PtPd4Cu4 (space group I4/mmm), (001) surface, 5.6 Å film by r²SCAN -> mean NN distance 2.567 Å, extent of the slab's atomic coordinates along the surface normal 3.834 Å, minimum interatomic distance 2.521 Å
(010) LiSeAsS surface (space group No. 8), 10.6 Å slab by GGA-PBEsol -> mean NN distance 2.357 Å, extent of the slab's atomic coordinates along the surface normal 7.994 Å, minimum interatomic distance 2.178 Å
LaCo2Zn5, (010) film, about 7 Å thick (on the ordered crystal's own axes), with Ag for the outermost Zn by GGA-PBEsol -> mean NN distance 2.499 Å, thickness between the outermost atoms 6.442 Å, substituent–host NN distance in the slab 2.626 Å
Mg2Pd3Sb, thin film exposing the (11-20) face, thickness t ≈ 9 Å (ordered-cell indices), Li substitution at the outermost Mg sites by GGA-PBEsol -> mean NN distance 2.643 Å, thickness between the outermost atoms 6.952 Å, substituent–host NN distance in the slab 2.741 Å
(10-10) ZrIrP surface (space group No. 189), 22.1 Å slab by r²SCAN -> mean NN distance 2.473 Å, extent of the slab's atomic coordinates along the surface normal 21.12 Å, minimum interatomic distance 2.284 Å
(110) IrRhNi2Al4 surface (space group No. 123), 6.2 Å slab by r²SCAN -> mean NN distance 2.484 Å, extent of the slab's atomic coordinates along the surface normal 4.404 Å, minimum interatomic distance 2.397 Å
(001) HfZr2CN2 surface (space group No. 139), 13.8 Å slab by r²SCAN -> mean NN distance 2.255 Å, extent of the slab's atomic coordinates along the surface normal 11.55 Å, minimum interatomic distance 2.172 Å
InGaTe3 (space group C2), (100) surface, 6.4 Å film by HSE06 -> mean NN distance 2.645 Å, extent of the slab's atomic coordinates along the surface normal 5.665 Å, minimum interatomic distance 2.574 Å
(010) Y2GeAs surface (space group No. 63), 11.1 Å slab by r²SCAN -> mean NN distance 2.856 Å, extent of the slab's atomic coordinates along the surface normal 8.601 Å, minimum interatomic distance 2.799 Å
NbMoSe3Te (space group Pmn21), sheet, 2 layers by r2SCAN+D3(BJ) -> mean NN distance 2.584 Å, thickness between the outermost atoms 10.18 Å, mean interlayer spacing ⟨d⟩ 6.622 Å
(001) ZrAuGa surface (space group No. 62), 11.8 Å slab by r²SCAN -> mean NN distance 2.680 Å, extent of the slab's atomic coordinates along the surface normal 10.36 Å, minimum interatomic distance 2.584 Å
(10-11) Ca4Pd2Au surface (space group No. 166), 12.7 Å slab by r²SCAN -> mean NN distance 2.922 Å, extent of the slab's atomic coordinates along the surface normal 11.76 Å, minimum interatomic distance 2.786 Å
Mo2Ru3Ni (space group P3m1), (11-20) surface, 4.1 Å film by r²SCAN -> mean NN distance 2.468 Å, extent of the slab's atomic coordinates along the surface normal 2.581 Å, minimum interatomic distance 2.265 Å
(11-20) TaCo2NiSi5 surface (space group No. 156), 3.8 Å slab by GGA-PBEsol -> mean NN distance 2.302 Å, extent of the slab's atomic coordinates along the surface normal 2.341 Å, minimum interatomic distance 2.284 Å
(110) Nb6CP2 surface (space group No. 12), 9.5 Å slab by r²SCAN -> mean NN distance 2.302 Å, extent of the slab's atomic coordinates along the surface normal 8.463 Å, minimum interatomic distance 2.052 Å
(100) LiAgSO4 surface (space group No. 82), 5.1 Å slab by HSE06 -> mean NN distance 1.640 Å, extent of the slab's atomic coordinates along the surface normal 4.656 Å, minimum interatomic distance 1.452 Å